DFT results

Within r²SCAN, an O atom (bonded to 2 In and 1 Ga; 3.89 Å from the defect) at an O vacancy (charge +2; the missing O was bonded to 1 Ga and 2 Zn; nearest metals Zn at 2.2 Å, Ga at 2.5 Å, Zn at 2.8 Å, Ga at 3.1 Å and Ga at 3.5 Å) in a-InGaZnO₄ (remark: not checked against measurements; a learned potential made the glass; without the cell's charged background, about 0.2 eV higher per unit of positive charge; with the core hole its sign may differ) is found to have a ΔE_B(O 1s, initial state) with respect to the pristine-film O average of -0.37 eV and a ΔE_B(O 1s, initial state) with respect to the same site in the defect-free cell of 0.16 eV. Within r²SCAN, an O atom (bonded to 3 In and 1 Zn; 3.22 Å from the defect) at an O vacancy (charge 0; the missing O was bonded to 3 In and 1 Zn; nearest metals Zn at 1.7 Å, In at 2.1 Å, In at 2.1 Å, In at 2.6 Å and In at 3.5 Å) in amorphous 2:1:1 indium-gallium-zinc oxide (remark: not checked against measurements; a learned potential made the glass; with the core hole its sign may differ) is found to have a ΔE_B(O 1s, initial state) with respect to the pristine-film O average of -0.03 eV and a ΔE_B(O 1s, initial state) with respect to the same site in the defect-free cell of 0.06 eV.